Computed values

compound  symmetry  system  method  remark  result
D022 NbPd3  I4/mmm  Hf substituting for Nb, 1 in 9  PBEsol  -  D(E) averaged from about 0.4 eV below to about 0.4 eV above EF 0.474 states/eV per atom
GaCu2Zr5  I4/mmm, tetragonal  -  r²SCAN  -  D(E) averaged from about 0.4 eV below to about 0.4 eV above EF 0.791 states/eV per atom
CoCr3  Pm-3n, cubic  -  r2SCAN-L  -  D(E) averaged from about 0.4 eV below to about 0.4 eV above EF 1.137 states/eV per atom; spin polarisation near the Fermi level -0.68 %; maximum spin magnetic moment on a single atom 1.090 μ_B
TiV2Ir  F-43m  Cr substituting for V (next to 4 Ti and 4 V), 1 in 16  HSE06  -  D(E) averaged from about 0.4 eV below to about 0.4 eV above EF 0.630 states/eV per atom
L12 ZrAl3  Pm-3m  neutral Zr-on-Al antisite, 32-atom cell  PBEsol  -  D(E) averaged from about 0.4 eV below to about 0.4 eV above EF 0.424 states/eV per atom
HfWN2  P-6  Mo substituting for W (3-fold site), 16.7% Mo  PBEsol  -  D(E) averaged from about 0.4 eV below to about 0.4 eV above EF 0.159 states/eV per atom
MnHf  Fd-3m, cubic  Ti_Hf, 1 in 12  r2SCAN+rVV10  doubtful: the run may have ended in a false, metastable or unconverged electronic or spin state  D(E) averaged from about 0.4 eV below to about 0.4 eV above EF 0.956 states/eV per atom; spin polarisation near the Fermi level -40.67 %; total magnetic moment per cell 26.21 μ_B; maximum spin magnetic moment on a single atom 3.308 μ_B
Ti10CuSb5  C2  W substituting for Ti (6-fold site), 1 in 20  r2SCAN+SOC  -  D(E) averaged from about 0.4 eV below to about 0.4 eV above EF 0.830 states/eV per atom
A15 AuNb3  -  Y_Nb, 1 in 24  HISS  -  D(E) averaged from about 0.4 eV below to about 0.4 eV above EF 0.824 states/eV per atom
AlNi2O4  I4_1/amd, tetragonal  Zn_Al, 1 in 4  HSE06  doubtful: the run may have ended in a false, metastable or unconverged electronic or spin state  D(E) averaged from about 0.4 eV below to about 0.4 eV above EF 0.089 states/eV per atom; maximum spin magnetic moment on a single atom 1.541 μ_B
La2CoPdC  P4/mmm  Ag substituting for Pd, 1 in 6  r2SCAN-L  -  D(E) averaged from about 0.4 eV below to about 0.4 eV above EF 0.559 states/eV per atom
Al3AgTi2  R-3m, rhombohedral  -  r²SCAN  -  D(E) averaged from about 0.4 eV below to about 0.4 eV above EF 0.522 states/eV per atom; spin polarisation near the Fermi level -34.49 %
In8Mg4Ba  C2/m, monoclinic  Mg_i (q = 0), 26-atom cell  r2SCAN+SOC  doubtful  D(E) averaged from about 0.4 eV below to about 0.4 eV above EF 0.363 states/eV per atom
Co2HfCSi  Cmcm  neutral O interstitial, 30-atom cell  r2SCAN+rVV10  -  D(E) averaged from about 0.4 eV below to about 0.4 eV above EF 0.653 states/eV per atom
Al5Ag4  P-1, triclinic  Pd_Ag (site 1 of 2), 1 in 16  LDA  -  D(E) averaged from about 0.4 eV below to about 0.4 eV above EF 0.321 states/eV per atom
CaRuGa2  R-3m  -  PBEsol  -  D(E) averaged from about 0.4 eV below to about 0.4 eV above EF 0.498 states/eV per atom